Simulation summary

formula, symmetry, case, method, remark, result
CaCu2Sn2, #12, "-1.5% uniaxial strain along [001], other dimensions held", PBEsol, without LO-TO splitting, highest phonon wavenumber at q = 0 (without LO–TO splitting) 231 1/cm
Ta3In, #223, -, LDA, doubtful: it includes the strain energy of another functional's geometry, ΔE (vs. P4/mmm phase) 80.49 meV/atom
KRbLaYTe4, #10, +0.8% biaxial strain in the (001) plane, HSE06, without LO-TO splitting, highest phonon wavenumber at q = 0 (without LO–TO splitting) 163 1/cm
TiNbMoCu, #216, +1% biaxial strain in the (001) plane, PBEsol, -, density of states N(E) averaged over approximately E_F ± 0.2 eV 0.993 states/eV per atom; mean carrier speed at the Fermi energy 3.351 10⁵ m/s; E_strained − E_unstrained 1.367 meV/atom; avg. in-plane stress (+ = tension) 1.592 GPa
SrCuSi, #194, -, r2SCAN, -, density of states N(E) averaged over approximately E_F ± 0.2 eV 0.642 states/eV per atom; isotropically averaged Drude plasma energy 4.851 eV; intraband plasma frequency ω_p (E ∥ ab) 5.898 eV; Drude plasma energy ħω_p along the c axis 1.014 eV; (ρλ)_avg over directions 14.60 10⁻¹⁶ Ω m²; ab-plane ρ × λ 10.08 10⁻¹⁶ Ω m²
Tl2MnSnS4, #121, -, PBEsol, doubtful: the result may have an error that comes from the set-up or the analysis, maximum site-projected spin moment 4.125 μB
CoSi, C2/m, -, r2SCAN, -, calculated energy band gap 0.0 eV
LiGaSn2O6, #146, -, r2SCAN, -, static dielectric constant 12